DFT results

HSE06 predicts that Co2GaGe (110) (space group Fm-3m) (8.1 Å thick) (remark: doubtful) has a workfunction of 4.3 eV.
r2SCAN gives a neutral Al antisite on the Rh site in W2RhAl5 (space group P4/mmm) (simulation box of 32 atoms) a density of states N(E) averaged over approximately EF ± 0.4 eV of 0.452 states/eV per atom.
LDA gives Ti2Cu3 (space group I4/mmm) a density of states N(E) averaged over approximately EF ± 0.4 eV of 0.959 states/eV per atom and a maximum spin magnetic moment on a single atom of 0.000 μ_B.
r2SCAN predicts that Ag12SiGeS2O16 (space group I-4m2) has a formation energy per atom of -1.0 eV/atom.
HSE12 gives a neutral Y vacancy in Y2Fe3Al (space group R-3m) (simulation box of 24 atoms) (remark: doubtful) a total spin magnetic moment of the cell of 29.42 μ_B.
MS-B86bl predicts that NbW5CN5 (space group Pm) has a theoretical electronic band gap of 0.0 eV.
PET-MAD-S 1.6+D3(BJ) (machine-learned potential) gives K2SBr6 (space group Fm-3m) a G_VRH of 8.94 GPa, an E_Hill of 23.10 GPa, a second-order elastic constant C11 of 25.40 GPa, a second-order elastic constant C12 of 15.02 GPa, a second-order elastic constant C44 of 12.88 GPa and a highest Gamma-point phonon wavenumber of the calculated cell of 320.6 1/cm.
PBEsol predicts that MoFe2Al (110) (space group Fm-3m) (4.1 Å thick) (remark: not the ground state) has a γ_surf of 2.6 J m⁻².
HSE06 gives La6Sn3O2 (101) (space group I4/mmm) (14.3 Å thick) (remark: doubtful: it includes the strain energy of another functional's geometry) a γ_surf of 0.8 J m⁻².
PBEsol gives the (11-20) surface of Hf2TiNbN4 (space group R3m) (4.7 Å film) a density of states N(E) averaged over approximately EF ± 0.2 eV of 0.628 states/eV per atom.
r²SCAN+rVV10 predicts that an ultrathin sheet of ZrSn2S4Se2 (space group C2/m) (1 layer thick) has an energy of cleavage of 0.3 J m⁻².
r2SCAN gives P substituting for S (next to 2 Cr, 1 Ga and 1 Ti) in Ti2Cr2GaS8 (space group Imm2) (1 in 16) a lattice parameter along the a axis of 7.019 angstrom, a cell parameter along the b axis of 7.085 angstrom, a c-axis length of 9.882 angstrom, an average of the 4 shortest interatomic distances from the doping site of 2.420 angstrom and a relative change in volume per atom of 0.137 %.
r2SCAN gives K2LiInAs2 (010) (space group Cmce) (7.8 Å thick) an ionization energy of 2.0 eV.
PBEsol predicts that Y2CoAg (110) (space group P4/mmm) (9.5 Å thick) has a net spin moment of 0.0 μ_B/atom.
PBEsol predicts that Sc2Zr2N3 (001) (space group C2/m) (10.9 Å thick) has a γ_surf of 2.2 J m⁻².
r²SCAN+D3(BJ)+SOC gives Sr5N2S2 (110) (space group C2/m) (13.4 Å thick) an ionization energy of 3.2 eV.
HSE06 gives FeCoPt3Ni4 (space group Cm) a volume of 13 Å³/atom.
HSE06 predicts that Mg incorporated on the Mn sublattice in L12 MnPt3 (space group Pm-3m) (substitution level 1/8) has a density of states N(E) averaged over approximately EF ± 0.4 eV of 0.503 states/eV per atom, a spin polarisation of the electronic states near the Fermi level of 8.41 %, a total spin magnetic moment of the cell of 35.03 μ_B and a maximum spin magnetic moment on a single atom of 4.312 μ_B.
r2SCAN gives Na2Li4W3O12 (space group P-1) a mean Na–neighbor distance (4 nearest neighbors) of 2.235 angstrom.
BEEF-vdW gives Mg5In6Al (001) (space group Immm) (13.6 Å thick) (remark: doubtful: it includes the strain energy of another functional's geometry) a γ_surf of 0.5 J m⁻².
r2SCAN gives P incorporated on the Sb sublattice (8-fold site) in Zr5Sb4 (space group P63/mcm) (substitution level 1/16) a lattice parameter along the a axis of 8.751 angstrom, a c-axis length of 5.956 angstrom, an average of the 8 shortest interatomic distances from the doping site of 2.762 angstrom and a relative change in volume per atom of -1.461 %.
PBEsol gives the (11-20) surface of MgZnGa (space group P-6m2) (6.5 Å film) a density of states N(E) averaged over approximately EF ± 0.2 eV of 0.399 states/eV per atom.
PET-OMAD-S (machine-learned potential) predicts that Li2In4Bi2Se3S (space group C2) has a polycrystalline shear wave velocity of 1.424 km s⁻¹ and a θD from the mean sound velocity of 155.5 K.
PBEsol gives Sc8C2N2SeS3 (space group C2/m) a density of states N(E) averaged over approximately EF ± 0.4 eV of 0.252 states/eV per atom and an alloy formation enthalpy from the P2/m parent compounds Sc4CNSe2 and Sc4CNS2 of 7.649 meV per atom.
HSE06 gives HfTi2VN4 (space group P4mm) a density of states N(E) averaged over approximately EF ± 0.4 eV of 0.401 states/eV per atom.
PBEsol gives HgPbSn4TeSSe4 (space group Cmmm) a volume of 26 Å³/atom.
HSE06 predicts that Ba at a substitutional site in niobium (12.5% Ba-doped) has a density of states N(E) averaged over approximately EF ± 0.4 eV of 0.964 states/eV per atom.
SevenNet-l3i5 (machine-learned potential) gives K incorporated on the La sublattice (next to 6 La and 6 Sc) in La2Sc (space group R32) (substitution level 1/16) a substitution energy of 1.5 eV.
PBEsol gives copper germanide (0001) (space group P63/mmc) (12.5 Å thick) a workfunction of 4.8 eV. Measurements on Cu3Ge (Pmmn) find a work function of 4.47 eV (epitaxial film on sapphire, average value, Kelvin probe force microscopy).
PET-OMat-S (machine-learned potential) gives Al incorporated on the Zn sublattice (site 3 of 3) in Ca2Zn4Ga3Si (space group P-4m2) (substitution level 1/12) a substitution energy of 0.0 eV.
HSE06 gives a neutral S vacancy (site 2 of 4) in Mg2Zn3S4Se (space group Cm) (30-atom cell, from the pure elements) a formation energy of 4.1 eV.
r2SCAN predicts that Fr2Zn2Te3 (space group C2/m) has a volume of 39 Å³/atom.